Calculated properties

We ran scalar-relativistic LDA on an isolated neutral N–Zn atom pair (zero of energy at infinitely separated atoms, lowest electronic state obtained) (remark: not checked against measurements) and found that its interaction energy ΔE_int at 1.5 Å is 0.430 eV, its interaction energy ΔE_int at 1.6 Å is -0.283 eV, its interaction energy ΔE_int at 1.8 Å is -0.714 eV and its interaction energy ΔE_int at 2 Å is -0.835 eV. When N on Al's site in wurtzite AlN [P63mc] (charge +1, spin 1/2, about Cs symmetry, nucleus: Al with 4 N at 1.85 to 1.98 Å, 2.8 Å from the atom with the most spin, mean of 2 alike) is calculated with PBEsol on HSE06 geometries, the ²⁷Al quadrupolar coupling constant is 8.13 MHz and the site spin magnetisation (Voronoi-cell integration) is 0.019 electrons. When the gas-phase dissociative electron attachment e⁻ + OEt → C2H5 + O⁻ (parent molecule: ethoxyl radical) is calculated with r2SCAN-D4//ωB97X-D3(BJ) (remark: not checked against measurements; a structure keeps a stray imaginary mode), the thermodynamic threshold (T = 0 K) is 2.49 eV. We ran HSE06 on r2SCAN geometries on an O atom (bonded to 1 In and 2 Ga; 3.64 Å from the defect) at interstitial H (charge -1; as H on metal; nearest metals Zn at 1.6 Å, Ga at 1.8 Å, Ga at 2.7 Å, Ga at 3.4 Å and Ga at 3.4 Å) in amorphous In-Ga-Zn oxide (In:Ga:Zn = 1:4:1) (remark: such values missed their lab check; a learned potential made the glass; usually not the lowest form at this charge) and found that its nuclear quadrupole coupling constant C_Q of ¹⁷O is 5.70 MHz.